compound & case & method & remark & stable charge state across the Si₀.₅Ge₀.₅ band gap [e] \\
\hline
an O vacancy near the interface of SiO2 on Si0.5Ge0.5(001) strained to Si & 3.0 Å into the amorphous SiO2 from interface 2, at a site bonded to 2 Si & TASK & one site in one model; shallow levels aren't counted & 0.00 \\
V_O near the interface of HfO₂/SiO₂ on Si₀.₅Ge₀.₅(001) pseudomorphically strained to Si & 0.1 Å into the amorphous SiO2 from interface 1, the upper (001) face of Si0.5Ge0.5 against SiO2, at a site bonded to 2 Si & r²SCAN & one site in one model; shallow levels aren't counted & 0.00 \\